Simulation summary

crystal; case; theory; remark; clamped static relative permittivity perpendicular to the c axis; static dielectric constant parallel to c at constant strain, ε_∥^S
Sr-doped wurtzite ZnO with Sr on 16.7% of cation sites; fully relaxed, single Zn40Sr8O48 SQS; r2SCAN meta-GGA; not checked against measurements; 9.16; 10.36